DFT results

compound & case & functional & remark & result \\
\hline
SiH adlayer on Si-terminated TiSi2 (C54) (111) & slab cell with a surface area of 1.36 nm² & rev-vdW-DF2 & the surface itself rearranges & φ (coverage 6.6 nm⁻²) 4.51 eV; mean Bader charge per adsorbate at 6.6 per nm² -0.16 e; φ (coverage 8.8 nm⁻²) 4.54 eV; mean Bader charge per adsorbate at 8.8 per nm² -0.14 e; φ (coverage 11.0 nm⁻²) 4.55 eV; mean Bader charge per adsorbate at 11.0 per nm² -0.09 e \\
gaseous NiHCl & - & r²SCAN-D4//PBE0-D3(BJ) & the program warned about an electronic state & energy of the broken-symmetry singlet relative to the triplet 46.9 kJ/mol \\
an O vacancy in amorphous In-Ga-Zn oxide (In:Ga:Zn = 1:3:6) & - & DD-PBE0 & a learned potential made the glass; may be too deep; leaves out levels buried in the valence band; some of its traps are shallow in r2SCAN, and may ionise in a larger cell & σ(occupied KS defect level) over sites, q = 0 0.47 eV \\
Mo(110), with half a layer of O in threefold hollows (2×1) & surface Mo atom (bonded to O and 10 Mo, and to 2 N of the adsorbate; 1.1 Å below the adsorbate-free surface's top heavy atom) beside intact adsorbed benzotriazole, coverage 0.89 per nm² & r²SCAN ΔSCF on r²SCAN+rVV10 geometries & its lab check passed, but had no case like this & Mo 3d5/2 core-electron binding energy (CEBE) from E_F on a scale anchored to one measured line 228.21 eV; ΔE_B(Mo 3d5/2) relative to the substrate line 0.31 eV; initial-state contribution to the substrate-referenced molybdenum 3d5/2 binding-energy shift 0.46 eV; Mo 3d5/2 core-level shift from the substrate line (final-state part only) -0.15 eV \\
amorphous InGaZnO_x (In/Ga/Zn molar ratio 1/1/4) & In atom (neighbours O at 2.11, 2.14, 2.20 and 2.28 Å; H at 1.80 Å; nearest metal Zn at 3.19 Å; 1.76 Å from the defect) at an O vacancy holding one H (charge +1; as H on metal; the missing O was bonded to 1 In, 1 Ga and 1 Zn; nearest metals In at 1.8 Å, Zn at 2.5 Å, Ga at 2.6 Å, In at 3.2 Å and Zn at 3.4 Å) & r²SCAN & not checked against measurements; a learned potential made the glass; without the cell's charged background, about 0.2 eV higher per unit of positive charge; with the core hole its sign may differ & initial-state In 1s core-level shift (CLS) from the mean In binding energy in the defect-free film 0.32 eV; initial-state chemical shift of the In 1s XPS binding energy from the same atom's defect-free value 0.30 eV \\
reaction Ni(Me-amd)* → Ni* + Me-amd* on Al/Ni-terminated NiAl(110) & Me-amd: N,N'-dimethylacetamidinate & r²SCAN+rVV10//rev-vdW-DF2 & the same calculation in rev-vdW-DF2 missed its lab check; the saddle has no imaginary mode on a rigid slab & intrinsic activation energy of the surface step, from the adsorbed reactant 0.49 eV \\
Σ59 (7-13)[11-2] symmetric tilt grain boundary in rock-salt MgO & - & HSE & not checked against measurements & E_GB 2.162 J m-2 \\
H_i near the Al2O3/GaN(0001) interface & 1.3 Å into the GaN from interface 1, the Ga face, (0001), of GaN against Al2O3, bonded to 1 N at charge +1, bonded to 1 Ga at charge -1, Fermi level at the VBM of GaN, against H2 molecules & HISS & one site in one model; its depth differs with its charge; not checked against measurements & E^f (q = -1) 4.74 eV \\
cleavage of the Ir(PF3)3–PF3 bond in gas-phase Ir(PF3)4 & - & PBE0-D3(BJ)//ωB97X-D3(BJ) & not checked against measurements & bond dissociation energy at 0 K 1.88 eV \\
single CO molecule on a free-standing nanoporous h-BN monolayer (one N and its three nearest neighbours removed, 6 pore-edge atoms substituted by O) & - & HSE06-D3(BJ) on r²SCAN+rVV10 geometries & r2SCAN+rVV10 missed its lab check on the few such cases measured; partly strain, at r2SCAN+rVV10's lattice constant & relative energy of the membrane-crossing TS (free gas + sheet = 0) 0.70 eV; permeation barrier height E(TS) − E(physisorbed) 0.86 eV \\
silicon nitride & lattice N atom given an initial recoil energy, prototype: β-Si3N4, PKA site: on 3-fold axis, CN = 3 (Si), cell: 182 atoms, T = 0 K, PKA direction: [0.03 -0.27 0.24 1], angle to PKA→bonded neighbor vector: 41°, impact parameter b = 0.9 Å for N 2.7 Å ahead, E_PKA = 17.2 eV, one trajectory & r²SCAN molecular dynamics & - & excess potential energy over the defect-free crystal at t = 2.99 fs 3.20 eV; excess potential energy over the defect-free crystal at t = 3.8 fs 4.83 eV; excess potential energy over the defect-free crystal at t = 5.6 fs 7.29 eV; excess potential energy over the defect-free crystal at t = 7.67 fs 7.55 eV; excess potential energy over the defect-free crystal at t = 12.47 fs 10.52 eV; excess potential energy over the defect-free crystal at t = 17.65 fs 11.71 eV \\
dissociation of adsorbed HCHO into adsorbed HCO and H on CH-precovered Ir(111) (3.9 CH per nm²) & slab cell with a surface area of 1.03 nm² & r²SCAN+rVV10//rev-vdW-DF2 & the same calculation in rev-vdW-DF2 missed its lab check on clean surfaces' barriers; the saddle is mainly another motion than the bond's breaking; the clean surface's value is doubtful & ΔE_TS relative to the clean surface (gas-phase reference for both) 0.15 eV \\
the reaction CH3OH* → CH3* + OH* on Ru(10-15) & - & harmonic transition-state theory on r²SCAN+rVV10//rev-vdW-DF2 & the same calculation in rev-vdW-DF2 missed its lab check on barriers; a lower path, on which other bonds change too, may exist & base-10 logarithm of the forward reaction rate constant in s⁻¹ at 200 °C 1.0; base-10 logarithm of the forward reaction rate constant in s⁻¹ at 300 °C 3.0; base-10 logarithm of the forward reaction rate constant in s⁻¹ at 400 °C 4.5; log10 of the reverse reaction rate per site in s⁻¹ at unit coverages and 300 °C -10.9; log10 of the reaction probability per incident gas molecule at 300 °C -3.0 \\
zircon (ZrSiO4) & Li_i center & HSE & a lower state may be missing; a further charge may be stable; this method missed its lab check & highest thermodynamically stable charge state 1 e; lowest stable defect charge state 0.00 e \\
(Zn + Ta)-doped rutile TiO2 (12-f.u. cell, Ti sites substituted with 2 Zn and 4 Ta) & lowest arrangement found, stress-free, space group Cmm2, the ideal rutile cell's axes a ≤ b & LDA & not checked against measurements; undoped rutile TiO2 comes out much too soft; includes local shifts around the defects & mean polar off-centring of titanium along the a axis 0.000 Å; mean Ti polar displacement along the b axis 0.000 Å; average Ti polar off-centering along c 0.050 Å; formal-charge ionic polarization 4.8 μC cm⁻² \\
beryllium-doped wurtzite ZnO (8.33% of cation sites) & (0001) film, +2% biaxial strain, one Zn44Be4O48 SQS & r²SCAN+rVV10 & this method missed its lab check & optical dielectric constant normal to the c-axis 4.22; electronic dielectric constant along [0001] 4.23 \\